Computed values

[DFT-PBEsol] ordered Sn0.5Ge0.5 (space group R-3m), (11-20) face, 8.6 Å thick hydrogen-passivated film: EA = 3.99 eV
[DFT-PBE] germanium (Ge), (111) face, 16.6 Å thick hydrogen-passivated film: EA = 4.24 eV
[DFT (LDA)] skippenite (Bi2Se2Te) (space group R-3m), sheet, 2 layers: EA = 5.12 eV
[DFT (LDA)] ordered Zr0.5Ti0.5O2 (space group I4_1/a), (001) face, thickness t = 5.2 Å: EA = 4.30 eV
[DFT-PBEsol] Cs2PdI6 (space group I4/mmm), (100) surface, 4.6 Å film: EA = 4.71 eV
[DFT (LDA)] Au4O3S3 (space group C2), (100) face, thickness t = 8.6 Å: EA = 5.88 eV
[DFT-HSE06] In8Te4Se3S, sheet (remark: doubtful): EA = 3.82 eV
[HSE06@PBE] Si4H, sheet, with Cl for the outermost H: EA = 4.58 eV
[DFT-PBEsol] ordered Sc0.8Ga0.2N (space group C2/m), (110) face, thickness t = 5.9 Å: EA = 2.41 eV
[DFT-PBEsol] AlBN2 (space group Cm), (010) face, thickness t = 5.4 Å: EA = 2.98 eV
[DFT-r2SCAN] wurtzite Si0.5Ge0.5, (10-10) face, 10.3 Å thick hydrogen-passivated film: EA = 3.51 eV
[r2SCAN+rVV10] MnPSe3 (space group R-3), sheet, 2 layers (remark: not the ground state): EA = 5.01 eV